Calculated properties

| Compound | Space group | Case | Theory | Remark | Result |
|---|---|---|---|---|---|
| vacant O site with NH introduced, near the interface of amorphous La₂O₃ on amorphous SiO₂ | - | 1.8 Å from interface 1 on the amorphous La₂O₃ side | r2SCAN | one site in one model; a metastable level in HSE06; the glass itself may hold the carrier; the passivant doesn't stay bonded at the defect; its depth differs with its charge; the same calculation in HSE06 missed its lab check | (-1/-2) charge transition level above the a-La₂O₃ VBM 2.88 eV |
| wurtzite AlN | P63mc | Li on Al's site next to a vacancy of N, charge -2, spin 1/2, about Cs symmetry, nucleus: N with 4 Al at 1.88 to 1.92 Å, 1.92 Å from the atom with the most spin, mean of 2 alike | HSE06 | - | a_iso(¹⁴N) 16.1 MHz; ¹⁴N dipolar HFCC A_dip (A∥ = A_iso + 2A_dip) 1.26 MHz; ¹⁴N nuclear quadrupole coupling constant 0.10 MHz; quadrupole asymmetry parameter 0.38; ∫(ρ↑ − ρ↓) dV over the atom's Voronoi cell 0.030 electrons; s-orbital spin population in the atom's PAW sphere 0.005 electrons |
| C2H6 adsorbed on bare wurtzite ZnO(10-10) | - | coverage 0.75 per nm², intact | r2SCAN+rVV10 | - | E_ads (negative for stable adsorption) -0.47 eV |
| RhF₃(ads) on (Al,Rh)-terminated RhAl(110) with C preadsorbed at 7.9 nm⁻² | - | lateral cell area: 1.01 nm² | optB88-vdW//rev-vdW-DF2 | the same calculation in rev-vdW-DF2 missed its lab check on clean surfaces; the surface itself rearranges; a bond is so stretched that an adsorbate may be little more than its pieces; the layer rearranges into a lower form than its reference; an adsorbed state may be short-lived; may include a further rebuilding of the surface; the layer is metastable | adsorption energy (negative values indicate binding) -8.75 eV |
| SiH₃N(C(CH₃)(NCH(CH₃)₂))(CH(CH₃)₂) adsorbed on the Cu(111) surface | - | - | detailed balance with unit sticking on optB88-vdW//rev-vdW-DF2 | the same calculation in rev-vdW-DF2 missed its lab check on binding energies; a lower, chelated state may have been missed | log10 of the desorption rate constant in s⁻¹ at 200 °C 9.9; log10 of the desorption rate constant in s⁻¹ at 300 °C 11.5; log10 of the desorption rate constant in s⁻¹ at 400 °C 12.6 |
| gaseous BCl2(StBu) | - | name: (tert-butanethiolato)dichloroborane | binary-encounter-Bethe (BEB) theory on G0W0 levels//ωB97X-D3(BJ) | this method missed its lab check | maximum total electron-impact ionization cross section 23.8 Å² |
| Si(110), with one H on each top Si atom | - | etch step H2O2(g) → H2O (near the surface, with no covalent bond to it) + O (on the site's own Si and its neighbour Si), with the surface's Si-Si (the named bond) parted (the first reaction of H2O2 near the Si-Si chain bond of (*Si)(*SiH)2Si(OH)), 1.25 nm² cell | r2SCAN+rVV10 | this method missed its lab check on barriers; a structure isn't fully relaxed; another bond may react more easily | E_act (adsorbed reactants → TS) 0.75 eV; TS energy relative to isolated reactants 0.33 eV; reverse barrier 5.47 eV |
| hexagonal La₂O₃ | P3̄m1 | vacancy–hafnium complex (Vac_O–Hf_La), charge 0, spin 1/2, on the O site with 4 La at a mean 2.39 Å, about Cs symmetry, nucleus: La with 6 O at 2.34 to 2.76 Å, 3.86 Å from the atom with the most spin | PBEsol on HSE06 geometries | hardly checked against measurements for such a metal; this charge is never the stable one; the orbital term is left out, and may be large; the isotropic part lacks core polarization | isotropic HFCC for lanthanum-139 59.4 MHz; b(¹³⁹La) (A∥ = a_iso + 2b) 11.3 MHz |
| Si₂Cl₆* → SiCl₂SiCl₃* + Cl* on NiSi(111) (Ni/Si-terminated) with 1.9 nm⁻² of preadsorbed acetylacetonate | - | 1.54 nm² cell, acac: acetylacetonate | rev-vdW-DF2 | - | silicon-chlorine distance in the activated complex (bond being broken) 2.12 Å; ν_imag of the transition state (magnitude, slab frozen) 73 1/cm; q_ads(TS), net Bader charge -0.36 e; E_ZPE(TS) − E_ZPE(IS) -0.02 eV |
| one Zn atom on free-standing monolayer 1T-PtS2 with one S vacancy in the upper face | - | where it lands from above | r2SCAN+rVV10 | - | Bader charge on the Zn atom 0.68 e; μ_Zn (Hirshfeld) 0.12 Bohr magnetons; total magnetization 2 Bohr magnetons; minimum Zn–Pt distance 2.46 Å |
| amorphous Ga-Zn oxide (Ga:Zn = 5:1) | - | O atom (bonded to 2 Ga and 1 Zn; 2.86 Å from the defect) at an O vacancy with one H 2.1 Å away (charge -1; as H on metal; the missing O was bonded to 3 Ga; the metals nearest to the vacant site are Ga at 1.5 Å, Ga at 1.6 Å, Ga at 2.1 Å, Ga at 3.2 Å and Zn at 3.3 Å) | r2SCAN | not checked against measurements; a learned potential made the glass; metals trap two of the electrons; without the cell's charged background, about 0.2 eV higher per unit of positive charge; with the core hole its sign may differ | ΔEB(O 1s, initial state) with respect to the pristine-film O average 0.01 eV; initial-state O 1s core-level binding energy shift relative to the same atom in the defect-free structure -0.54 eV |
| ordered Hf₀.₅Zr₀.₅O₂ | Pc | tantalum–nitrogen complex (Ta_Hf–N_O), polar orthorhombic phase, Hf and Zr in alternate (001) planes, charge -2, on the O site with 2 Hf at 2.13 to 2.25 Å and 2 Zr at 2.13 to 2.26 Å, atom: O with 1 Hf at 2.04 Å, 1 Ta at 2.12 Å, 2 Zr at 2.16 to 2.62 Å, 2 O at 2.49 to 2.56 Å and 1 N at 2.63 Å, 2.1 Å from the defect | r2SCAN ΔSCF | such values missed their lab check | oxygen 1s core-electron binding energy minus its value at the same site in the defect-free lattice -0.19 eV; O 1s XPS chemical shift vs. the mean of all oxygen sites in the defect-free crystal -0.41 eV; initial-state component of the oxygen 1s XPS chemical shift, referenced to the same crystallographic site in the defect-free host 0.00 eV; ΔEB(O 1s) due to final-state effects (vs. the same site in the pristine host) -0.19 eV |